Calculated properties

the aqueous cleavage of the Ti-N bond of Ti(NH2)3-NHTi(NH2)3 (a cluster model of a nitrogen-rich nitride of Ti) by HO2⁻ (keeping its O-O bond), 3 further explicit waters, etchant at 1 mol/L, a path on which the metal first binds the new group
functional: PBE0-D3(BJ)/SMD//B3LYP-D4
remark: this method missed its lab check; includes the metal's uptake of water; the metal may hold too few waters; forms with a further bridge, which can be much lower, were left out
Gibbs free energy of association of the separated reactants into the reactant complex at 25 °C: -275.9 kJ mol⁻¹
relative Gibbs energy of TS1 (Ti-O bond forming and H transfer, 25 °C, separated reactants taken as zero): -277.9 kJ mol⁻¹
Gibbs energy change at 25 °C from the separated reactants to the first intermediate (bond uncleaved, metal bearing a new group other than water): -279.1 kJ mol⁻¹
G(INT2) − G(separated reactants) at 25 °C (bond intact, new non-aqua ligand on the metal): -310.5 kJ mol⁻¹
G_rel of the 3rd TS (H transfer, T = 25 °C, zero at separated reactants): -311.1 kJ mol⁻¹
IM3 free energy (ΔG) measured from the separate reactants at 25 °C with a new group other than water attached to the metal before bond cleavage: -326.2 kJ mol⁻¹

cleavage of the Ti–O bond by aqueous HF2⁻ in the Ti(OH)3-OTi(OH)3 cluster model of TiO2, etchant at 1 mol/L, no additional explicit waters, path with prior binding of the new group to the metal
functional: ωB97M-V/C-PCM//B3LYP-D4
remark: this method missed its lab check; includes the metal's uptake of water; the metal may hold too few waters; with so few waters the separated reactants lie too high, so the etchant seems too reactive; forms with a further bridge, which can be much lower, were left out
Gibbs free energy of association of the separated reactants into the reactant complex at 25 °C: -7.8 kJ mol⁻¹
relative Gibbs energy of TS1 (Ti-F bond forming and H transfer, 25 °C, separated reactants taken as zero): -5.9 kJ mol⁻¹
Gibbs energy change at 25 °C from the separated reactants to the first intermediate (bond uncleaved, metal bearing a new group other than water): -41.9 kJ mol⁻¹
Gibbs free energy of TS2 (Ti–F bond formation) relative to the separated reactants at 25 °C: -21.6 kJ mol⁻¹
G(INT2) − G(separated reactants) at 25 °C (bond intact, new non-aqua ligand on the metal): -70.4 kJ mol⁻¹
ΔG‡ for Ti-O bond cleavage via TS3 measured from the separated reactants at 25 °C: -18.6 kJ mol⁻¹

aqueous cleavage of the Ge-Si bond of Ge(OH)2-Si on an edge of a ten-atom cage cut from silicon and capped with H, as on a (100) face, with Si elsewhere (a cluster model of SiGe) by HF2⁻, 3 extra explicit H2O, [etchant] = 1 M, associative pathway
functional: ωB97M-V/SMD//B3LYP-D4
remark: this method missed its lab check
Gibbs free energy of association of the separated reactants into the reactant complex at 25 °C: 15.0 kJ mol⁻¹
Gibbs energy of activation Δ‡G for TS1 measured from the isolated reactants (formation of the Ge-F bond, 25 °C): 45.8 kJ mol⁻¹
relative free energy ΔG of the adduct IM1 at 25 °C (separated reactants taken as zero): 32.1 kJ mol⁻¹
ΔG of TS2 vs. separated reactants (Ge–Si cleavage, 25 °C): 103.3 kJ mol⁻¹
G(INT2) − G(separated reactants) at 25 °C (bond broken, new group on the center): 97.0 kJ mol⁻¹
G(TS3, 3 H transfers) − ΣG(isolated reactants) at 25 °C: 122.3 kJ mol⁻¹

the aqueous cleavage of the Sn-O bond of Sn(CH3)2(OH)-OSn(OH)2CH3 (a cluster model of a tin-oxo resist) by F⁻, 3 further explicit waters, etchant at 1 mol/L, a path on which the metal first binds the new group
functional: ωB97M-V/C-PCM//B3LYP-D4
remark: this method missed its lab check; includes the metal's uptake of water; the metal may hold too few waters; forms with a further bridge, which can be much lower, were left out
Gibbs free energy of association of the separated reactants into the reactant complex at 25 °C: -7.3 kJ mol⁻¹
free energy ΔG at 25 °C of the first activated complex, in which Sn-F forms as Sn-O breaks, taking the separated reactants as zero: 10.3 kJ mol⁻¹
ΔG of the intermediate vs. separated reactants (bond intact, new ligand other than H2O on the metal, 25 °C): -27.9 kJ mol⁻¹
relative free energy of the product complex (PC) at 25 °C, with the sum of the isolated reactants set to zero: -7.7 kJ mol⁻¹

rupture of the Si–N linkage of Si(NH2)(OH)2-N(SiH3)2, a molecular model of silicon nitride, by HF together with HCl in aqueous medium, explicit solvation by 3 extra waters, 1 molar etchant in preassociated form, associative channel
functional: LC-ωPBE-D3(BJ)/SMD//B3LYP-D4
remark: this method missed its lab check
Gibbs free energy of association of the separated reactants into the reactant complex at 25 °C: -26.1 kJ mol⁻¹
Gibbs energy of activation Δ‡G for TS1 measured from the isolated reactants (formation of the Si-F bond, 25 °C): -6.7 kJ mol⁻¹
relative free energy ΔG of the adduct IM1 at 25 °C (separated reactants taken as zero): -38.9 kJ mol⁻¹
Gibbs free energy of the second transition state (H transfer) relative to the separated reactants at 25 °C: -18.4 kJ mol⁻¹
Gibbs energy ΔG of the 2nd intermediate (addition complex) relative to the infinitely separated reactants at 25 °C: -50.2 kJ mol⁻¹
ΔG‡ for Si-N bond cleavage via TS3 measured from the separated reactants at 25 °C: -35.5 kJ mol⁻¹

hydrolysis of the Si–F bond of Si(OH)3-F in water, 6 additional explicit water molecules, pure water, associative mechanism
functional: LC-ωPBE-D3(BJ)/SMD//B3LYP-D4
remark: this method missed its lab check
Gibbs free energy of association of the separated reactants into the reactant complex at 25 °C: 4.8 kJ mol⁻¹
Gibbs energy of activation Δ‡G for TS1 measured from the isolated reactants (formation of the Si-O bond, 25 °C): 39.0 kJ mol⁻¹
relative free energy ΔG of the adduct IM1 at 25 °C (separated reactants taken as zero): 29.4 kJ mol⁻¹
Gibbs energy ΔG of the 2nd intermediate (addition complex) relative to the infinitely separated reactants at 25 °C: 43.8 kJ mol⁻¹
ΔG‡ for Si-F bond cleavage via TS3 measured from the separated reactants at 25 °C: 64.4 kJ mol⁻¹
relative free energy of the product complex (PC) at 25 °C, with the sum of the isolated reactants set to zero: 19.3 kJ mol⁻¹

the aqueous oxidation of the Ge-Ge bond of Ge(OH)2-Ge on an edge of a ten-atom cage cut from germanium and capped with H, as on a (100) face (a cluster model of germanium) by HO2⁻, 3 further explicit waters, etchant at 1 mol/L, multistep oxidation
functional: ωB97M-V/C-PCM//B3LYP-D4
remark: this method missed its lab check
Gibbs free energy of association of the separated reactants into the reactant complex at 25 °C: 2.7 kJ mol⁻¹
Gibbs energy of activation Δ‡G for TS1 measured from the isolated reactants (formation of the Ge-O bond, 25 °C): 27.7 kJ mol⁻¹
G(adduct intermediate) − G(separated reactants) at 25 °C: -5.9 kJ mol⁻¹
relative Gibbs energy of TS2 at 25 °C (forming Ge-O, breaking Ge-Ge and O-O, transferring H, separated reactants = 0): 56.6 kJ mol⁻¹
relative free energy of the product complex (PC) at 25 °C, with the sum of the isolated reactants set to zero: -347.9 kJ mol⁻¹

aqueous cleavage of the Si-Sb bond of SiH2(OH)-SbH2 (a cluster model of antimony-doped silicon) by HF2⁻ with NH4⁺, explicit solvation by 3 extra waters, 1 molar etchant in preassociated form, associative channel
functional: PBE0-D3(BJ)/SMD//B3LYP-D4
remark: this method missed its lab check
Gibbs free energy of association of the separated reactants into the reactant complex at 25 °C: 17.9 kJ mol⁻¹
Gibbs energy of activation Δ‡G for TS1 measured from the isolated reactants (formation of the Si-F bond, 25 °C): 49.8 kJ mol⁻¹
relative free energy ΔG of the adduct IM1 at 25 °C (separated reactants taken as zero): 36.7 kJ mol⁻¹
ΔG of TS2 vs. separated reactants (Si–Sb cleavage, 25 °C): 40.0 kJ mol⁻¹
G(INT2) − G(separated reactants) at 25 °C (bond broken, new group on the center): 32.5 kJ mol⁻¹
relative free energy of the product complex (PC) at 25 °C, with the sum of the isolated reactants set to zero: -56.6 kJ mol⁻¹

aqueous reaction Si(NH2)(OH)2-N(SiH3)2 + H2F3⁻ (Si–N scission, SiN_x cluster model), 3 extra explicit H2O, [etchant] = 1 M, associative pathway
functional: PBE0-D3(BJ)/SMD//B3LYP-D4
remark: this method missed its lab check
Gibbs free energy of association of the separated reactants into the reactant complex at 25 °C: -7.8 kJ mol⁻¹
Gibbs energy of activation Δ‡G for TS1 measured from the isolated reactants (formation of the Si-F bond, 25 °C): 23.8 kJ mol⁻¹
relative free energy ΔG of the adduct IM1 at 25 °C (separated reactants taken as zero): -22.7 kJ mol⁻¹
Gibbs free energy of TS2 (Si–F bond formation with H transfer) relative to the separated reactants at 25 °C: 15.2 kJ mol⁻¹
Gibbs energy ΔG of the 2nd intermediate (addition complex) relative to the infinitely separated reactants at 25 °C: -11.0 kJ mol⁻¹
G(TS3, 2 H transfers) − ΣG(isolated reactants) at 25 °C: 9.3 kJ mol⁻¹

reaction of HF2⁻ with Si(OH)3-CH2OH in water that breaks the Si-C bond (cluster model of an as-made or post-plasma low-k film), 3 extra explicit H2O, [etchant] = 1 M, associative pathway
functional: PBE0-D3(BJ)/SMD//B3LYP-D4
remark: this method missed its lab check
Gibbs free energy of association of the separated reactants into the reactant complex at 25 °C: 6.6 kJ mol⁻¹

reaction in which the OH⁻ anion, accompanied by the N(CH3)4⁺ cation, splits the Si–O bond of Si(CH3)2(OH)–OSi(OH)3 (a cluster model of a low-permittivity organosilicate) in water, explicit solvation by 3 extra waters, 1 molar etchant in preassociated form, associative channel
functional: ωB97M-V/C-PCM//B3LYP-D4
remark: this method missed its lab check
Gibbs free energy of association of the separated reactants into the reactant complex at 25 °C: -44.1 kJ mol⁻¹
relative Gibbs energy of TS1 (Si-O bond forming and H transfer, 25 °C, separated reactants taken as zero): 31.5 kJ mol⁻¹
G(adduct intermediate) − G(separated reactants) at 25 °C: 15.9 kJ mol⁻¹
ΔG of TS2 vs. separated reactants (Si–O cleavage, 25 °C): 42.7 kJ mol⁻¹
relative free energy of the product complex (PC) at 25 °C, with the sum of the isolated reactants set to zero: -21.8 kJ mol⁻¹

the aqueous cleavage of the Si-O bond of Si(OSiH3)3-OH (a cluster model of SiO2) by OH⁻ with N(CH3)4⁺, 3 further explicit waters, etchant at 1 mol/L, its parts already together, associative path
functional: ωB97M-V/SMD//B3LYP-D4
remark: this method missed its lab check
Gibbs free energy of association of the separated reactants into the reactant complex at 25 °C: -25.5 kJ mol⁻¹
relative Gibbs energy of TS1 (Si-O bond forming and H transfer, 25 °C, separated reactants taken as zero): 39.0 kJ mol⁻¹
G(adduct intermediate) − G(separated reactants) at 25 °C: -12.0 kJ mol⁻¹
ΔG‡ of the second TS (Si–O scission with H transfer, 25 °C) measured from the separated reactants: 37.1 kJ mol⁻¹
relative free energy of the product complex (PC) at 25 °C, with the sum of the isolated reactants set to zero: -26.4 kJ mol⁻¹